DFT results

rhombohedral Al4As3GaP2 (R3m), neutral P-on-As antisite (site 2 of 3), 70-atom supercell
functional: r2SCAN
mean outward relaxation of the nearest neighbours around the defect: -0.060 angstrom
largest host-atom relaxation distance: 0.062 angstrom

Sr3Ru4Sn4 (I-42m), neutral Ru vacancy, 33-atom cell
functional: r2SCAN
mean outward relaxation of the nearest neighbours around the defect: 0.042 angstrom
largest host-atom relaxation distance: 0.184 angstrom

La3Zn2Ga (Cmmm), neutral La vacancy (next to 4 Ga and 4 Zn), 24-atom cell
functional: r2SCAN
mean outward relaxation of the nearest neighbours around the defect: 0.659 angstrom
largest host-atom relaxation distance: 1.099 angstrom

monoclinic Al3Ga4N7 (Cm), neutral Ga-site vacancy (site 4 of 4), 28-atom supercell
functional: r2SCAN
mean outward relaxation of the nearest neighbours around the defect: 0.178 angstrom
largest host-atom relaxation distance: 0.204 angstrom

tetragonal OScTi (P4/nmm), neutral Sc-site vacancy, 24-atom supercell
functional: r2SCAN
mean outward relaxation of the nearest neighbours around the defect: 0.116 angstrom
largest host-atom relaxation distance: 0.199 angstrom

orthorhombic NbTa3W4 (Pmmm), neutral Nb-on-Ta antisite (site 1 of 2), 32-atom supercell
functional: r2SCAN
mean outward relaxation of the nearest neighbours around the defect: -0.003 angstrom
largest host-atom relaxation distance: 0.007 angstrom

tetragonal Ir3MgSb4Sr2 (P-4m2), neutral Sb-on-Ir antisite (4-fold site), 30-atom supercell
functional: r2SCAN
mean outward relaxation of the nearest neighbours around the defect: 0.313 angstrom
largest host-atom relaxation distance: 0.333 angstrom

hexagonal Pd2Sn (P-62m), neutral Pd-site vacancy (12-fold site), 27-atom supercell
functional: r2SCAN
mean outward relaxation of the nearest neighbours around the defect: -0.043 angstrom
largest host-atom relaxation distance: 0.107 angstrom

tetragonal Al2NbTi (P4/mmm), neutral Ti-on-Al antisite, 32-atom supercell
functional: r2SCAN
mean outward relaxation of the nearest neighbours around the defect: -0.015 angstrom
largest host-atom relaxation distance: 0.039 angstrom

monoclinic Hf3N8Si3 (C2), neutral Si-site vacancy (site 2 of 2), 28-atom supercell
functional: r2SCAN
remark: doubtful: the cell, or its vacuum, may be too small for this result
mean outward relaxation of the nearest neighbours around the defect: 0.731 angstrom
largest host-atom relaxation distance: 1.124 angstrom

tetragonal AgAuTi4 (P4/mmm), neutral Au-site vacancy, 24-atom supercell
functional: r2SCAN
mean outward relaxation of the nearest neighbours around the defect: -0.034 angstrom
largest host-atom relaxation distance: 0.054 angstrom

cubic Pd2ScY (Fm-3m), neutral Sc-site vacancy, 32-atom supercell
functional: r2SCAN
mean outward relaxation of the nearest neighbours around the defect: 0.223 angstrom
largest host-atom relaxation distance: 0.223 angstrom